First-principles data

| Crystal | Space group | Method | Result |
|---|---|---|---|
| ZnCdTiSnO6 | R3 | MACE-MPA-0 (machine-learned potential) | elastic constant C44 24.13 GPa; highest zone-centre vibration of the computed cell 673.9 cm⁻¹; energy of mixing from Cd2TiSnO6 and Zn2TiSnO6 in the R3 structure 1.423 meV/atom |
| ordered PtSe0.25S1.75 | P3m1, #156 | PET-OMat-S+D3(BJ) (machine-learned potential) | elastic constant C44 41.79 GPa; Poisson's ratio (Hill average) 0.205 |
| K5Sr2Bi3 | I4/mmm, #139 | PBEsol | elastic constant C44 10.17 GPa |
| Cd4Mg3HgS4Se4 | P3m1 | PET-OMat-S (machine-learned potential) | elastic constant C44 14.38 GPa; highest zone-centre vibration of the computed cell 318.9 cm⁻¹; energy of mixing from CdMgSSe and CdHgSSe in the P3m1 structure 1.077 meV/atom |
| ordered Sn0.125Si0.875C | R3m, #160 | SevenNet-0 (machine-learned potential) | elastic constant C44 97.86 GPa; Poisson's ratio (Hill average) 0.263; Vickers hardness (empirical estimate) 16.34 GPa |
| GaAlNP | P3m1 | SevenNet-l3i5 (machine-learned potential) | elastic constant C44 31.19 GPa; Poisson's ratio (Hill average) 0.330; Vickers hardness (empirical estimate) 5.196 GPa; longitudinal speed of sound in a polycrystal 5.895 km/s; transverse speed of sound in a polycrystal 2.972 km/s; elastic Debye temperature 401.4 K |
| Ag2CuAl | I-4m2, #119 | EAM (force field) | elastic constant C44 53.49 GPa; Poisson's ratio (Hill average) 0.361; longitudinal speed of sound in a polycrystal 4.646 km/s; transverse speed of sound in a polycrystal 2.166 km/s; elastic Debye temperature 289.4 K |
| ScZnAlO4 | R3m, #160 | MACE-MPA-0 (machine-learned potential) | elastic constant C44 58.72 GPa; Poisson's ratio (Hill average) 0.327; longitudinal speed of sound in a polycrystal 7.805 km/s; transverse speed of sound in a polycrystal 3.961 km/s; elastic Debye temperature 591.8 K |
| CeNi2SiGe | I4mm, #107 | SevenNet-l3i5 (machine-learned potential) | elastic constant C44 49.17 GPa |
| LiCo2 | P63/mmc, #194 | MACE-MPA-0 (machine-learned potential) | elastic constant C44 39.31 GPa; Poisson's ratio (Hill average) 0.291 |
| Zn2STe | P3m1 | PET-MAD-S 1.6 (machine-learned potential) | elastic constant C44 23.66 GPa |
| Cu4InGa3O8 | P-3m1, #164 | SevenNet-0+D3(BJ) (machine-learned potential) | elastic constant C44 12.88 GPa |
| ordered InP0.5Sb0.5 | P-4m2, #115 | PET-MAD-S 1.6 (machine-learned potential) | elastic constant C44 32.39 GPa; Poisson's ratio (Hill average) 0.299; Vickers hardness (empirical estimate) 3.678 GPa |
| Ru3Ga | P63/mmc, #194 | SevenNet-l3i5 (machine-learned potential) | elastic constant C44 6.91 GPa; Poisson's ratio (Hill average) 0.479; longitudinal speed of sound in a polycrystal 4.946 km/s; transverse speed of sound in a polycrystal 0.992 km/s; elastic Debye temperature 139.7 K |
| Ti2RuAl | P4/mmm, #123 | MACE-MPA-0 (machine-learned potential) | elastic constant C44 69.19 GPa; Poisson's ratio (Hill average) 0.333; longitudinal speed of sound in a polycrystal 5.549 km/s; transverse speed of sound in a polycrystal 2.775 km/s; elastic Debye temperature 374.6 K |
| In2AlNP2 | P3m1 | PBEsol | elastic constant C44 32.53 GPa; Poisson's ratio (Hill average) 0.314; Vickers hardness (empirical estimate) 5.549 GPa; longitudinal speed of sound in a polycrystal 5.457 km/s; transverse speed of sound in a polycrystal 2.844 km/s; elastic Debye temperature 347.6 K |